{"compound": "rock-salt tin antimonide", "method": "DFT-PBE", "average DOS within approximately ±0.2 eV of the Fermi level [states/eV per atom]": 0.481, "avg. Fermi velocity vF [10⁵ m/s]": 12.75}
{"compound": "InGaSSe", "space_group": "R3m", "method": "PBE+D3(BJ)", "cell volume per atom [Å³/atom]": 25}
{"compound": "SrMnPb2", "space_group": "I4/mmm", "method": "DFT (r2SCAN)", "remark": "not the ground state", "cell volume per atom [Å³/atom]": 31}
{"compound": "YIn2N3", "space_group": "P-3m1", "method": "r²SCAN+rVV10", "polycrystalline shear modulus in the Voigt-Reuss-Hill approximation [GPa]": 100.3, "Young's modulus E in the Hill approximation [GPa]": 254.0, "elastic stiffness constant C11 [GPa]": 341.7, "elastic stiffness constant C12 [GPa]": 113.5, "elastic stiffness constant C13 [GPa]": 96.79}
{"compound": "BaSbPO2", "space_group": "P4/mmm", "method": "MACE-MPA-0 (machine-learned potential)", "cell volume per atom [Å³/atom]": 20}
{"compound": "In3Al2As4Bi", "space_group": "R3m", "method": "MACE-MPA-0 (machine-learned potential)", "formation energy from the elements [eV per atom]": -0.2}
{"compound": "WMo2N3", "space_group": "Cmc21", "system": "(001)-plane biaxial strain: +0.75%", "method": "DFT-PBEsol", "average DOS within approximately ±0.4 eV of the Fermi level [states/eV per atom]": 0.457, "energy difference ΔE with respect to the unstrained lattice [meV atom⁻¹]": 2.284, "average in-plane stress (σxx + σyy)/2 (tensile > 0) [GPa]": 5.243}
{"compound": "Sn5Ge3O8", "space_group": "P4mm", "system": "P4mm-ordered, unlike-pair fraction 17%", "method": "HSE06@PBE", "calculated Eg^dir [eV]": 1.284}
{"compound": "SnPtS2Se2", "system": "sheet, isotropic in-plane strain of +1.2%", "method": "HSEsol", "remark": "doubtful", "ionisation energy [eV]": 6.7}
{"compound": "wurtzite cadmium telluride", "method": "bond-order (force field)", "bulk modulus B [GPa]": 37, "expt.": "CdTe (F-43m): bulk modulus 42.9 GPa"}
{"compound": "In5GaSb6", "space_group": "C2/m", "system": "+1.2% shear strain between [010] and [001]", "method": "DFT (r2SCAN)", "calculated energy band gap [eV]": 0.0}
{"compound": "Al3PAs2", "space_group": "Cmc21", "system": "uniaxial strain ∥ [010]: -1.5%", "method": "rSCAN", "harmonic mean of the directional hole effective masses [m_0]": 0.365, "energy difference ΔE with respect to the unstrained lattice [meV atom⁻¹]": 1.954, "uniaxial stress (+ tensile, − compressive) [GPa]": -1.879}
{"compound": "Al4N3Sb", "space_group": "P3m1", "method": "PBE+D3(BJ)", "remark": "doubtful: the cell may not be fully relaxed", "formation energy from the elements [eV per atom]": -0.6}
{"compound": "Tl2TiF6", "space_group": "P-3m1", "method": "DFT (r2SCAN)", "cell volume per atom [Å³/atom]": 16}
{"compound": "Mn3Se2", "space_group": "P4mm", "method": "DFT-PBEsol", "net magnetic moment μ [μ_B/atom]": 1.2}
{"compound": "CsKWF6", "space_group": "F-43m", "method": "PW91", "average DOS within approximately ±0.2 eV of the Fermi level [states/eV per atom]": 1.632}
{"compound": "SnGe4Si", "space_group": "C2", "method": "DFT (LDA)", "remark": "doubtful: the gap is so narrow that the bands may be inverted", "conduction-band effective mass [m_0]": 0.06}
{"compound": "AlB6N7", "space_group": "Fmm2", "method": "DFT (r2SCAN)", "calculated energy band gap [eV]": 3.7}
{"compound": "ScSb3Se2Te4", "space_group": "Pm", "method": "PET-OMat-S+D3(BJ) (machine-learned potential)", "formation energy from the elements [eV per atom]": -0.5}
{"compound": "FeCo2Pt", "space_group": "Pmmm", "method": "DFT-PBEsol", "cell volume per atom [Å³/atom]": 12}
{"compound": "ZrSiC2", "space_group": "P63mc", "method": "DFT-PBEsol", "remark": "without LO-TO splitting", "top zone-centre optical mode [cm⁻¹]": 799}
{"compound": "ZrSeTe", "system": "sheet", "method": "DFT-PBE", "average DOS within approximately ±0.2 eV of the Fermi level [states/eV per atom]": 0.215}
{"compound": "GeZr2O6", "space_group": "C2", "system": "+1.5% axial strain along [001] at fixed cross-section", "method": "mBJ", "conduction-band effective mass [m_0]": 1.99}
{"compound": "WMoO6", "space_group": "Cmm2", "system": "uniaxial strain ∥ [001]: +1.5%", "method": "DFT (r2SCAN)", "a-axis length [angstrom]": 10.67, "b [angstrom]": 10.69, "length of lattice vector c [angstrom]": 3.971, "crystallographic density Dx [g/cm3]": 5.510, "average nearest-neighbour interatomic distance [angstrom]": 1.773, "shortest Mo–neighbor distance in the first coordination shell [angstrom]": 1.719}
{"compound": "HfNbCN", "space_group": "R3m", "system": "uniaxial strain ∥ [1-100]: +3%", "method": "WC", "average DOS within approximately ±0.2 eV of the Fermi level [states/eV per atom]": 0.344, "avg. Fermi velocity vF [10⁵ m/s]": 6.476}
{"compound": "Pb3Sn2S2Se3", "space_group": "R-3m", "system": "(10-10)-plane biaxial strain: +3%", "method": "BLYP", "remark": "doubtful: the gap is so narrow that the bands may be crossed or inverted", "calculated Eg^dir [eV]": 0.317}
{"compound": "CaCu2O2", "space_group": "I41/amd", "method": "PET-OMAD-S (machine-learned potential)", "cell volume per atom [Å³/atom]": 13}
{"compound": "ScGe2SbSe5", "system": "sheet, +1.5% biaxial strain in its plane", "method": "hybrid DFT (HSE06)", "remark": "doubtful", "ionisation energy [eV]": 5.2}
{"compound": "NaBiTe2", "space_group": "I41/amd", "method": "DFT-PBEsol", "calculated Eg^dir [eV]": 0.408}
{"compound": "AgAlMo2O8", "space_group": "P2", "method": "HSE06@PBE", "calculated Eg^dir [eV]": 2.782}
{"compound": "Pb6PAs3", "space_group": "R-3m", "method": "DFT-PBEsol", "bulk modulus B [GPa]": 44}
{"compound": "Ta3VS10", "space_group": "Pmm2", "system": "at 3 GPa", "method": "optB88-vdW", "average DOS within approximately ±0.4 eV of the Fermi level [states/eV per atom]": 0.453}